{"formula": "non-crystalline Al2O3 with 7.2 surface OH groups per square nanometer", "case": "reaction C8H17S* + H* → OctSH at a full inhibitor layer of 1-octanethiol (bound by OctSH + OH* → C8H17S* + H2O; 4.5 per nm²), slab cell with a surface area of 1.11 nm²", "xc": "transition-state theory on HSE06-D3(BJ)//r²SCAN+rVV10", "remark": "r2SCAN+rVV10 missed its lab check on layers' densities and losses; one patch of a glass that a learned potential made; the saddle may be that of another motion; the slab has a lower form", "Arrhenius activation energy for the forward reaction (250 °C) [eV]": 1.20, "decadic logarithm of the rate constant for the forward step in s⁻¹ at 250 °C": 2.1, "decadic logarithm of the reverse reaction rate constant, k in s⁻¹, at 250 °C": 8.8}
{"formula": "clean TiN(100) surface", "case": "reaction CH3S* → CH3* + S* at a full inhibitor layer of methanethiol (bound by MeSH → CH3S* + ½ H2; 6.2 per nm²), slab cell with a surface area of 1.78 nm²", "xc": "transition-state theory on r²SCAN+rVV10", "remark": "this method missed its lab check on layers' densities and losses", "Arrhenius activation energy for the forward reaction (250 °C) [eV]": 1.76, "log10 of the forward pre-exponential factor (in s⁻¹) at 250 °C": 12.5, "decadic logarithm of the rate constant for the forward step in s⁻¹ at 250 °C": -4.5, "log10 of the one-way (forward) rate per site in s⁻¹ at 250 °C, with no reverse reaction": -4.5}
{"formula": "amorphous Si2N2O with 1.7 NH2, 3.4 OH and 3.4 NH per nm²", "case": "reaction C3H9OSi* + H* → C3H10OSi at a full inhibitor layer of (dimethylamino)trimethylsilane (bound by SiMe3(NMe2) + H* → SiC3H9* + C2H7N; 2.5 per nm²), 1.18 nm² cell", "xc": "transition-state theory on ωB97M-V//r²SCAN+rVV10", "remark": "r2SCAN+rVV10 missed its lab check on layers' densities and losses; an upper limit; from a constrained structure, not a true saddle; its edge-sharing tetrahedra may be unusually reactive; one patch of a glass that a learned potential made; the slab has a lower form; with estimated vibrations", "Arrhenius activation energy for the forward reaction (250 °C) [eV]": 3.76, "decadic logarithm of the rate constant for the forward step in s⁻¹ at 250 °C": -22.8}
{"formula": "non-crystalline SiO2 with 4.1 surface OH groups per square nanometer", "case": "reaction C4H10O3P* + H* → BuPO3H2 at a full inhibitor layer of butylphosphonic acid (bound by BuPO3H2 + OH* → PC4H10O3* + H2O; 3.4 per nm²), slab cell with a surface area of 1.45 nm²", "xc": "transition-state theory on optB88-vdW//r²SCAN+rVV10", "remark": "r2SCAN+rVV10 missed its lab check on layers' densities and losses; one patch of a glass that a learned potential made; the slab has a lower form", "Arrhenius activation energy for the forward reaction (250 °C) [eV]": 2.04, "decadic logarithm of the rate constant for the forward step in s⁻¹ at 250 °C": -6.0}
{"formula": "clean W(110)", "case": "reaction C4H10N* → C4H9N + H* at a full inhibitor layer of butylamine (bound by BuNH2 → C4H10N* + ½ H2; 6.1 per nm²), slab cell with a surface area of 1.48 nm²", "xc": "transition-state theory on rev-vdW-DF2//r²SCAN+rVV10", "remark": "r2SCAN+rVV10 missed its lab check on layers' densities and losses", "Arrhenius activation energy for the forward reaction (250 °C) [eV]": 0.84, "decadic logarithm of the rate constant for the forward step in s⁻¹ at 250 °C": 5.0, "decadic logarithm of the reverse reaction rate constant, k in s⁻¹, at 250 °C": 8.2, "E_a for desorption of the gaseous product (Arrhenius, 250 °C) [eV]": 1.05, "log10(k_des/s⁻¹) of the gaseous product at 250 °C": 9.8}
{"formula": "clean Cu(111)", "case": "reaction C2H5S* → C2H4 + SH* at a full inhibitor layer of ethanethiol (bound by EtSH → C2H5S* + ½ H2; 6.1 per nm²), slab cell with a surface area of 1.48 nm²", "xc": "transition-state theory on r²SCAN+rVV10", "remark": "this method missed its lab check on layers' densities and losses; with estimated vibrations", "Arrhenius activation energy for the forward reaction (250 °C) [eV]": 1.65, "log10 of the forward pre-exponential factor (in s⁻¹) at 250 °C": 13.3, "decadic logarithm of the rate constant for the forward step in s⁻¹ at 250 °C": -2.5, "decadic logarithm of the reverse reaction rate constant, k in s⁻¹, at 250 °C": 7.5}
{"formula": "amorphous Ta2O5 with 4.7 OH per nm²", "case": "reaction C3H9OSi* + H* → C3H10OSi at a full inhibitor layer of (dimethylamino)trimethylsilane (bound by SiMe3(NMe2) + H* → SiC3H9* + C2H7N; 3.9 per nm²), 1.27 nm² cell", "xc": "transition-state theory on rev-vdW-DF2//r²SCAN+rVV10", "remark": "r2SCAN+rVV10 missed its lab check on layers' densities and losses; one patch of a glass that a learned potential made; the slab has a lower form", "Arrhenius activation energy for the forward reaction (250 °C) [eV]": 0.98, "decadic logarithm of the rate constant for the forward step in s⁻¹ at 250 °C": 3.3, "decadic logarithm of the reverse reaction rate constant, k in s⁻¹, at 250 °C": 7.7}
{"formula": "non-crystalline HfO2 with 6.7 surface OH groups per square nanometer", "case": "reaction C5H7O2* + H* → Hacac at a full inhibitor layer of acetylacetone (enol) (bound by Hacac + OH* → C5H7O2* + H2O; 3.3 per nm²), slab cell with a surface area of 1.19 nm²", "xc": "transition-state theory on optB88-vdW//r²SCAN+rVV10", "remark": "r2SCAN+rVV10 missed its lab check on layers' densities and losses; one patch of a glass that a learned potential made", "Arrhenius activation energy for the forward reaction (250 °C) [eV]": 1.39, "decadic logarithm of the rate constant for the forward step in s⁻¹ at 250 °C": 0.1, "decadic logarithm of the reverse reaction rate constant, k in s⁻¹, at 250 °C": 7.9, "E_a for desorption of the gaseous product (Arrhenius, 250 °C) [eV]": 1.57, "log10(k_des/s⁻¹) of the gaseous product at 250 °C": 3.2}
{"formula": "amorphous TiO2 with 4.1 OH per nm²", "case": "reaction C2H5O* → C2H4 + O* + H* at a full inhibitor layer of ethanol (bound by EtOH + OH* → C2H5O* + H2O; 4.1 per nm²), 1.46 nm² cell", "xc": "transition-state theory on HSE06-D3(BJ)//r²SCAN+rVV10", "remark": "r2SCAN+rVV10 missed its lab check on layers' densities and losses; one patch of a glass that a learned potential made", "Arrhenius activation energy for the forward reaction (250 °C) [eV]": 1.47, "decadic logarithm of the rate constant for the forward step in s⁻¹ at 250 °C": -1.9, "decadic logarithm of the reverse reaction rate constant, k in s⁻¹, at 250 °C": -0.8, "E_a for desorption of the gaseous product (Arrhenius, 250 °C) [eV]": 0.41, "log10(k_des/s⁻¹) of the gaseous product at 250 °C": 11.0}
{"formula": "Cu2O(100) with 5.6 bridging OH per nm² (a model of copper's native oxide)", "case": "reaction C2H5O* → C2H4 + OH* at a full inhibitor layer of ethanol (bound by EtOH + OH* → C2H5O* + H2O; 5.6 per nm²), 1.43 nm² cell", "xc": "transition-state theory on r²SCAN+rVV10", "remark": "this method missed its lab check on layers' densities and losses", "Arrhenius activation energy for the forward reaction (250 °C) [eV]": 2.27, "log10 of the forward pre-exponential factor (in s⁻¹) at 250 °C": 13.5, "decadic logarithm of the rate constant for the forward step in s⁻¹ at 250 °C": -8.3, "decadic logarithm of the reverse reaction rate constant, k in s⁻¹, at 250 °C": -4.4, "E_a for desorption of the gaseous product (Arrhenius, 250 °C) [eV]": 0.21, "lg(A/s⁻¹), desorption of the gaseous product, T = 250 °C": 15.0}
{"formula": "amorphous Si3N4 with 4.3 NH2 and 4.3 NH per nm²", "case": "reaction C2F3O2* + H* → CHF3 + CO2* at a full inhibitor layer of CF3COOH (bound by CF3COOH + NH2* → C2O2F3* + NH3; 3.4 per nm²), 1.16 nm² cell", "xc": "transition-state theory on r²SCAN+rVV10", "remark": "this method missed its lab check on layers' densities and losses; its edge-sharing tetrahedra may be unusually reactive; one patch of a glass that a learned potential made; the slab has a lower form", "Arrhenius activation energy for the forward reaction (250 °C) [eV]": 2.88, "log10 of the forward pre-exponential factor (in s⁻¹) at 250 °C": 13.7, "decadic logarithm of the rate constant for the forward step in s⁻¹ at 250 °C": -14.0, "decadic logarithm of the reverse reaction rate constant, k in s⁻¹, at 250 °C": -17.8, "E_a for desorption of the gaseous product (Arrhenius, 250 °C) [eV]": 0.38, "lg(A/s⁻¹), desorption of the gaseous product, T = 250 °C": 15.4}
{"formula": "clean Co(0001)", "case": "reaction C2H3O2* → CH3* + CO2 at a full inhibitor layer of acetic acid (bound by AcOH → C2H3O2* + ½ H2; 6.8 per nm²), slab cell with a surface area of 1.47 nm²", "xc": "transition-state theory on r²SCAN+rVV10", "remark": "this method missed its lab check on layers' densities and losses; other bonds change too; with estimated vibrations", "Arrhenius activation energy for the forward reaction (250 °C) [eV]": 2.32, "log10 of the forward pre-exponential factor (in s⁻¹) at 250 °C": 13.2, "decadic logarithm of the rate constant for the forward step in s⁻¹ at 250 °C": -9.1, "decadic logarithm of the reverse reaction rate constant, k in s⁻¹, at 250 °C": 4.1}